Simulation summary

[DFT-r2SCAN] Si-substituted InSb (F-43m, 3.12% Si occupancy on the Sb site, 4.5×10²⁰ cm⁻³), periodic dopant array, charge state q = 0, cell fixed to the undoped r2SCAN+rVV10 lattice, no SOC (remark: the same calculation in HSE06 missed its lab check): rigid-band blue shift of the absorption edge of the undoped host at the same hole density = 0.404 eV, optical mass m_opt of the pristine host in the rigid-band approximation (RBA) at equivalent hole doping = 0.375 m₀, bare plasma energy for the same number of holes in the rigid bands of the undoped host = 1.29 eV
[PBEsol on HSE06 geometries] zircon (ZrSiO4), defect pair of a F substitutional on O and a F substitutional on O (F_O–F_O), charge +1, spin 1/2, about C2 symmetry, nucleus: Si with 4 O at 1.61 to 1.63 Å, 3.6 Å from the atom with the most spin, mean of 2 alike (remark: this charge is never the stable one; the isotropic part lacks core polarization): isotropic hyperfine constant a(²⁹Si) = -0.38 MHz, silicon-29 dipolar hyperfine coupling constant (A∥ − A_iso)/2 = -0.89 MHz
[RPBE//r2SCAN+rVV10] Si0.5Ge0.5(100)-(2×1) with its dimer atoms each bearing one F, etch step (*Ge)(*Si)(*SiF)GeF + F(g) → (*Si)(*SiF)GeF2 + *Ge• (F• breaking the Ge-Ge back bond), at a site where one Ge atom starts bonded to F at 1.74, Si at 2.40, Si at 2.47, Ge at 2.44 Å, 1.22 nm² cell (remark: not checked against measurements; its electronic state is in doubt; one random arrangement of the alloy): reaction energy relative to the separated reactants = -2.78 eV
[r2SCAN on HSE06 geometries] m-zirconium oxide, defect pair of a Hf substitutional on Zr and a La substitutional on Zr (Hf_Zr–La_Zr), charge 0, spin 1/2, about C1 symmetry, nucleus: La with 7 O at 2.25 to 2.45 Å, part of the defect, 2.38 Å from the atom with the most spin (remark: a lower, rearranged state exists; the isotropic part lacks core polarization): isotropic hyperfine constant a_iso of ¹³⁹La = 130 MHz, anisotropic ¹³⁹La hyperfine coupling constant b (A∥ = a + 2b) = 40.0 MHz